Calculated properties

WMoSe4 (C2/m), -3% uniaxial strain along [010]; GFN1-xTB (tight binding); volume 18.9 Å³/atom
CsCdClI2 (Pmmm), -1% (010) biaxial strain; DFT-PBE; lattice constant a 4.442 Å; lattice constant b 5.304 Å; lattice constant c 8.176 Å; density 4.608 g/cm³; mean distance to the nearest neighbour 3.077 Å; shortest distance from Cs to its first shell of neighbours 4.003 Å
chalcopyrite CuGaS2, -1.2% (100) biaxial strain; DFT-r2SCAN; calculated band gap 1.31 eV; vs lab value: unstrained CuGaS2 (I-42d): band gap = 2.43 eV
MgHgSe2 (R3m), +1.6% (0001) biaxial strain; DFT-PBE; volume 29.3 Å³/atom